Si-I, Te at a substitutional site complexed with In at a substitutional site, charge 0, spin 1/2, about C3v symmetry, nucleus: Si with 4 Si at 2.35 to 2.36 Å, 5.75 Å from the atom with the most spin, mean of 3 alike by hybrid DFT (HSE06) (remark: the cell is far too small for this state; the isotropic part lacks core polarization) → isotropic ²⁹Si hyperfine parameter A_iso -22.7 MHz, ²⁹Si anisotropic hyperfine parameter b (with A∥ = a + 2b) -0.21 MHz
4H-SiC [P63mc], Ti at the Si position complexed with antisite Si on the C sublattice, 4H polytype, charge -1, spin 1/2, on the quasi-cubic site of C and the quasi-cubic site of Si, about Cs symmetry, nucleus: Si with 3 Si at 2.17 Å and 1 Ti at 2.35 Å, part of the defect, 2.35 Å from the atom with the most spin by PBEsol on HSE06 geometries (remark: the isotropic part lacks core polarization) → isotropic ²⁹Si hyperfine parameter A_iso 16.4 MHz, ²⁹Si anisotropic hyperfine parameter b (with A∥ = a + 2b) 0.20 MHz
β-Si3N4 [P63/m], Ti at the Si position complexed with antisite Si on the N sublattice, charge 0, spin 1/2, on the N site with 3 Si at a mean 1.73 Å, about Cs symmetry, nucleus: Si with 3 N at 1.73 to 1.82 Å and 1 Ti at 2.32 Å, 2.32 Å from the atom with the most spin by DD-PBE0 on HSE06 geometries (remark: the isotropic part lacks core polarization) → isotropic ²⁹Si hyperfine parameter A_iso 68.6 MHz, ²⁹Si anisotropic hyperfine parameter b (with A∥ = a + 2b) 2.83 MHz
zinc-blende Si0.5Ge0.5, H at an interstitial site complexed with Sn at the Ge position, an ordered alloy, charge 0, spin 1/2, about C3v symmetry, nucleus: Si with 3 Ge at 2.39 to 2.40 Å and 1 Sn at 2.55 Å, 2.55 Å from the atom with the most spin, mean of 3 alike by PBEsol on HSE06 geometries (remark: this charge is never the stable one; sensitive to the k-mesh; rough, as it's sensitive to the k-mesh; the isotropic part lacks core polarization) → isotropic ²⁹Si hyperfine parameter A_iso -2.77 MHz, ²⁹Si anisotropic hyperfine parameter b (with A∥ = a + 2b) -2.50 MHz
α-quartz SiO2 [P3221], Mg on Si's site next to Sn on Si's site, charge -1, spin 1/2, about C1 symmetry, nucleus: Si with 4 O at 1.60 to 1.63 Å, 3.37 Å from the atom with the most spin by hybrid DFT (HSE06) (remark: HSE06, which gave the structure, may spread the hole too far; the isotropic part lacks core polarization) → isotropic ²⁹Si hyperfine parameter A_iso 13.2 MHz, ²⁹Si anisotropic hyperfine parameter b (with A∥ = a + 2b) -1.78 MHz
HfSiO4 [I41/amd], H at an interstitial site complexed with Al at the Si position, charge -1, spin 1/2, about C1 symmetry, nucleus: Si with 4 O at 1.63 to 1.64 Å, 1.95 Å from the atom with the most spin by hybrid DFT (HSE06) (remark: this charge is never the stable one; the isotropic part lacks core polarization) → isotropic ²⁹Si hyperfine parameter A_iso 25.1 MHz, ²⁹Si anisotropic hyperfine parameter b (with A∥ = a + 2b) -1.60 MHz
sinoite (Si2N2O), F at the O position complexed with F at the O position, charge -1, spin 1/2, about Cs symmetry, nucleus: Si with 1 O at 1.64 Å and 3 N at 1.72 to 1.73 Å, 3.03 Å from the atom with the most spin, mean of 2 alike by r²SCAN on HSE06 geometries (remark: this charge is never the stable one; the isotropic part lacks core polarization) → isotropic ²⁹Si hyperfine parameter A_iso -30.7 MHz, ²⁹Si anisotropic hyperfine parameter b (with A∥ = a + 2b) -1.75 MHz